compound & space group & system & method & electronic relative permittivity εel provided to AMSET \\
\hline
NaBaHgBi & F-43m & temperature: 300, bands: hse06, carriers: holes, doping: 19 & perturbation theory (r2SCAN) & 18.7 \\
TlCuS & P4/nmm & temperature: 900, bands: hse06, carriers: electrons, doping: 19 & perturbation theory (r2SCAN) & 12.7 \\
GeSbTe & P3m1 & temperature: 300, bands: hse06, carriers: electrons, doping: 19 & perturbation theory (r2SCAN) & 42.2 \\
CuSbTe2 (copper antimony ditelluride) & P3m1 & - & perturbation theory (r2SCAN) & 34.7 \\
Cu2MgGeTe4 & I-42m & - & perturbation theory (r2SCAN) & 12.4 \\
Cs4NbInP4 & I222 & temperature: 900, bands: hse06, carriers: holes, doping: 19 & perturbation theory (r2SCAN) & 5.4 \\
Na2MgSn & P63/mmc & temperature: 600, bands: hse06, carriers: holes, doping: 19 & perturbation theory (r2SCAN) & 14.9 \\
CsInSb3As & P1 & temperature: 600, bands: hse06, carriers: electrons, doping: 19 & perturbation theory (r2SCAN) & 9.9 \\
SrNb2Se4 & Pbcm & temperature: 600, bands: hse06, carriers: holes, doping: 19 & perturbation theory (r2SCAN) & 11.7 \\
PtI2 (platinum(II) iodide) & Pnnm & temperature: 600, bands: hse06, carriers: electrons, doping: 19 & perturbation theory (r2SCAN) & 5.8 \\
Ba2ZnTeO6 & Fm-3m & temperature: 300, bands: hse06, carriers: electrons, doping: 19 & perturbation theory (r2SCAN) & 4.3 \\
BiTeI (bismuth telluroiodide) & R-3m & temperature: 600, bands: hse06, carriers: electrons, doping: 19 & perturbation theory (r2SCAN) & 9.8 \\